DFT results

We ran r2SCAN meta-GGA on SnMg2S in R-3m and found that its EFG tensor eigenvalue Vzz for Mg is -0.71 ×10²¹ V/m², its EFG asymmetry (Mg) is 0.00, its modulus of the magnesium nuclear quadrupole coupling e²Qq/h is 3.39 MHz, its frequency of the uppermost Mg NQR line is 1.02 MHz, its EFG tensor eigenvalue Vzz for Sn is -33.0 ×10²¹ V/m² and its EFG asymmetry (Sn) is 0.00. We ran r2SCAN meta-GGA on Na2AsH in I4mm and found that its formation energy relative to the convex hull is 0.0 meV per atom, its cohesive energy per atom is 2.28 eV per atom and its ρ_calc is 2.34 g/cm3. We ran r2SCAN meta-GGA on Ti4GeC2As in P-6m2 and found that its carbon 2p occupation number per atom is 3.4, its DOS-weighted average of E − EF over occupied C 2p states is -3.51 eV, its arsenic 4s occupation number per atom is 1.6, its DOS-weighted average of E − EF over occupied As 4s states is -11.37 eV, its arsenic 4p occupation number per atom is 3.7 and its DOS-weighted average of E − EF over occupied As 4p states is -3.54 eV. We ran r2SCAN+rVV10 on C2H4O2N2 in P21/c and found that its dE_g/dP is -65.6 meV/GPa, its theoretical dE_g/d ln V is 1.25 eV, its theoretical direct band gap deformation potential ∂Eg,dir/∂ln V is 1.25 eV and its bulk modulus B is 19.0 GPa. We ran r2SCAN meta-GGA on ZnPt6Pd in P4/mmm and found that its C11 is 306 GPa, its C12 is 213 GPa, its C13 is 209 GPa, its C33 is 313 GPa, its C44 is 87.2 GPa and its C66 is 98.3 GPa. We ran r2SCAN+rVV10 on Tl2RbBrF2 in P21/m and found that its shortest Tl–F distance is 2.38 angstrom, its shortest Rb–F distance is 2.72 angstrom and its shortest Tl–Br distance is 3.08 angstrom. We ran r2SCAN meta-GGA on Li8P2S in Immm and found that its shortest Li–S distance is 2.42 angstrom, its nearest-neighbour spacing d(Li–Li) is 2.43 angstrom and its shortest Li–P distance is 2.53 angstrom. When Zn3RhNi2 in Cmmm is calculated with r2SCAN meta-GGA, the real part ε1 of the complex permittivity for 633 nm light is -5.8 and the imaginary relative permittivity (2nk) at 633 nm is 19. When RuCaLiF6 in P-31c is calculated with r2SCAN shifted to the HSE06 gap, the absorption threshold for vertical transitions at α = 1 μm⁻¹ is 4.80 eV, the theoretical energy difference ΔE (absorption onset minus band gap) is 1.99 eV, the absorption threshold for vertical transitions at α = 10 μm⁻¹ is 7.03 eV, the α at 589 nm (direct transitions only) is 0.00 per μm and the η_max of an ideal 0.5 μm thick solar cell (direct transitions only) is 0.8 %. We ran r2SCAN meta-GGA on Zn6CuPtBa2 in R-3m and found that its CIELAB lightness L* is 80, its CIELAB a* is -1, its CIE b* is 13 and its chroma C* is 13. When Ca2Pd3GaAl4 in P-4m2 is calculated with r2SCAN meta-GGA, the modulus of the gallium nuclear quadrupole coupling e²Qq/h is 17.3 MHz and the frequency of the uppermost Ga NQR line is 8.65 MHz. We ran r2SCAN+rVV10 on Na2H2P2O6·6H2O in C2/c and found that its hydrogen 1s occupation number per atom is 0.4, its occupied H 1s band center relative to the valence band maximum is -6.77 eV, its phosphorus 3p occupation number per atom is 1.5, its occupied P 3p band center relative to the valence band maximum is -5.15 eV, its oxygen 2p occupation number per atom is 5.0 and its occupied O 2p band center relative to the valence band maximum is -3.25 eV. When MoCaNaF6 in P-31c is calculated with r2SCAN+U shifted to the HSE06 gap, the n(E ⊥ c) at 589 nm is 1.54 and the n (E ∥ c, λ = 589 nm) is 1.49. When Ga2Pd3Ca2 in C2/m is calculated with r2SCAN meta-GGA (remark: metallic, and in good metals electrons carry most of the heat), the ratio of bulk modulus to shear modulus is 2.47, the longitudinal speed of sound is 4.12 km/s, the transverse acoustic velocity is 2.11 km/s, the average acoustic velocity is 2.37 km/s, the Debye temp. is 262 K and the glass limit of κ_lat is 0.64 W/(m·K). We ran r2SCAN meta-GGA on Y5InGe2 in I4/mcm and found that its formation energy is -0.79 eV per atom. We ran r2SCAN+rVV10 on FrCdCmSe3 in Cmcm and found that its formation energy relative to the convex hull is 0.0 meV per atom, its ρ_calc is 6.95 g/cm3, its net magnetisation is 0.00 μB per formula unit and its DFT+SOC formation energy is -1.518 eV per atom. When ScSrF5 in Immm is calculated with r2SCAN with spin–orbit coupling, the valence-band spin splitting is 0.00 meV, the valence-band spin-splitting constant is 0.00 eV Å, the conduction-electron spin splitting is 0.00 meV and the spin-splitting parameter α of the conduction band is 0.00 eV Å. When Ni4TiHf2Si4 in Immm is calculated with r2SCAN meta-GGA, the density of states at the Fermi level with spin-orbit coupling is 0.21 per eV per atom and the E_coh (SOC) is 5.70 eV per atom. We ran r2SCAN+rVV10 on C4H8CuN4O8 in C2/c and found that its ⟨μ_spin(Cu)⟩ including induced moments is 1 Bohr magnetons. We ran r2SCAN+U on TaCrO5 in Pnma and found that its mean atoms-in-molecules (AIM) charge on Cr is 2.19 e, its mean atoms-in-molecules (AIM) charge on Ta is 3.08 e and its mean atoms-in-molecules (AIM) charge on O is -1.05 e. We ran r2SCAN meta-GGA on NbCaF6 in C2 and found that its mean atoms-in-molecules (AIM) charge on Ca is 1.72 e, its mean atoms-in-molecules (AIM) charge on Nb is 2.75 e and its mean atoms-in-molecules (AIM) charge on F is -0.74 e. We ran r2SCAN meta-GGA on Zn5Au5Pd2 in C2/m and found that its average Bader volume of Pd is 16.6 Å3, its average Bader volume of Au is 20.1 Å3 and its average Bader volume of Zn is 11.6 Å3. We ran r2SCAN meta-GGA on ordered K0.5Na0.5LiSO4 in P212121 and found that its formation energy relative to the convex hull is 0.0 meV per atom, its cohesive energy per atom is 4.44 eV per atom and its ρ_calc is 2.47 g/cm3. When Ir3CoCr in P-1 is calculated with r2SCAN meta-GGA, the formation energy is -0.08 eV per atom.